DFT results

With r2SCAN meta-GGA, we obtain for TiPdPt14 (P4/mmm) an absorption of a small sphere in water (400 to 700 nm) of 11 μm²/μm³ and an absorption of a small sphere in water (700 to 1350 nm) of 2.4 μm²/μm³.

With r2SCAN meta-GGA, we obtain for Ru₃W (Pmmn) an absorption of a small sphere in water (400 to 700 nm) of 7.3 μm²/μm³ and an absorption of a small sphere in water (700 to 1350 nm) of 3.0 μm²/μm³.

With r2SCAN meta-GGA, we obtain for Al₉Co₂Eu (P6/mmm) an absorption of a small sphere in water (400 to 700 nm) of 10 μm²/μm³ and an absorption of a small sphere in water (700 to 1350 nm) of 3.1 μm²/μm³.

Calculations on InLa (Cmcm) with r2SCAN meta-GGA yield an absorption of a small sphere in water (400 to 700 nm) of 22 μm²/μm³ and an absorption of a small sphere in water (700 to 1350 nm) of 5.7 μm²/μm³.

With r2SCAN meta-GGA, we obtain for LaZnSi (Pmmm) an absorption of a small sphere in water (400 to 700 nm) of 14 μm²/μm³ and an absorption of a small sphere in water (700 to 1350 nm) of 5.5 μm²/μm³.

Calculations on HfNb₆Ta (Amm2) with r2SCAN meta-GGA yield an absorption of a small sphere in water (400 to 700 nm) of 16 μm²/μm³ and an absorption of a small sphere in water (700 to 1350 nm) of 3.4 μm²/μm³.

Calculations on AuOTi₃ (Pm-3m) with r2SCAN meta-GGA yield an absorption of a small sphere in water (400 to 700 nm) of 18 μm²/μm³ and an absorption of a small sphere in water (700 to 1350 nm) of 5.2 μm²/μm³.

Calculations on Co₅Ni (Cmmm) with r2SCAN meta-GGA yield an absorption of a small sphere in water (400 to 700 nm) of 14 μm²/μm³ and an absorption of a small sphere in water (700 to 1350 nm) of 3.6 μm²/μm³.